DFT results

When the (11-20) surface of CoAuIn3 in P3m1 (9.0 Å thick film) is calculated with optB88-vdW, the density of electronic states g(E) within roughly 0.2 eV on either side of the Fermi level is 0.557 states/eV per atom.
We ran PBEsol on In3GaTeSeS2 in Pm (remark: doubtful) and found that its me* is 0.33 m_e.